Calculated properties

Q: What does GW (G0W0 from PBEsol) give for disilicon dinitride oxide (Si₂N₂O) [Cmc2₁] (biaxial ε_∥ = +0.8%, (100) plane)?
A: The calculated smallest valence-to-conduction band gap at the same k-point is 7.033 eV.

Task: estimate the WC result for KTlI₂ (potassium thallium iodide) [R3m] (+3% [112̄0] uniaxial strain).
Answer: calculated smallest valence-to-conduction band gap at the same k-point 2.808 eV

Q: What does LDA give for Pb₂SrO₂I₂ [C2/m] (biaxial ε_∥ = +1%, (001) plane)?
A: The calculated smallest valence-to-conduction band gap at the same k-point is 2.421 eV.

Q: What does GGA-PBEsol give for InGaAlAs₃ (indium gallium aluminum arsenide) [C222₁]?
A: The calculated smallest valence-to-conduction band gap at the same k-point is 0.566 eV.

Q: What does HSE12+SOC give for ordered In₀.₆Al₀.₄P₀.₆Sb₀.₄ [R3m]?
A: The calculated smallest valence-to-conduction band gap at the same k-point is 0.215 eV.

Task: estimate the HSE result for BaAs3 [C2/m] (+0.8% biaxial strain in the (001) plane) (remark: doubtful).
Answer: calculated smallest valence-to-conduction band gap at the same k-point 0.228 eV

Q: What does r²SCAN give for BeSrAsH [P3m1]?
A: The calculated smallest valence-to-conduction band gap at the same k-point is 2.729 eV.

Task: estimate the HSE result for tribarium silicate (Ba₃SiO₅) [P4̄3m].
Answer: calculated smallest valence-to-conduction band gap at the same k-point 4.437 eV

Task: estimate the WC result for zinc-blende InP [F-43m].
Answer: calculated smallest valence-to-conduction band gap at the same k-point 0.448 eV
Measurements on it find a band gap of 1.34 eV (cubic, 293 K).

Q: What does rVV10 give for ordered Al₂S₂Te₀.₅Se₀.₅ [Cm]?
A: The calculated smallest valence-to-conduction band gap at the same k-point is 1.114 eV.

Q: What does HISS give for Hg₆MgSe₆Te [R3m]?
A: The calculated smallest valence-to-conduction band gap at the same k-point is 0.360 eV.

Task: estimate the B1WC result for Cu₂ScLuO₂Se₂ [P4mm].
Answer: calculated smallest valence-to-conduction band gap at the same k-point 2.227 eV